Calculated properties

H atom adsorbed on Rh(111) at a Si precoverage of 9.9 nm⁻², 1.01 nm² cell by rev-vdW-DF2 → d(H_ads–Si_surf), shortest 1.50 angstrom
SiHMe3 adsorbed on dried amorphous SiO2, with strained, exposed Si and 1.4 free OH per nm², coverage 0.69 per nm², intact by r2SCAN+rVV10 (remark: one small patch, and a learned potential made the glass; the surface is metastable, as it has a lower form; at best metastable, as a reacted form is lower in r2SCAN+rVV10) → length of the shortest adsorbate-to-surface H-Si bond 1.70 angstrom, largest change in silicon-hydrogen bond length on adsorption 0.067 angstrom, largest change in silicon-carbon bond length on adsorption -0.025 angstrom
adsorbed H atom on the Si-terminated tetragonal MoSi2(112) surface precovered with 16.9 Si atoms/nm², 1.24 nm² cell by rev-vdW-DF2 (remark: the surface itself rearranges; the layer rearranges into a lower form than its reference; the layer has a lower arrangement that the search missed) → d(H_ads–Si_surf), shortest 1.50 angstrom
atomic H adsorbed on bare NiSi(010), in the setting Pnma, whose b is the shortest axis, coverage 0.89 per nm² by r2SCAN+rVV10 (remark: the thin slab distorts; the surface is metastable, as it has a lower form) → length of the shortest adsorbate-to-surface H-Si bond 1.50 angstrom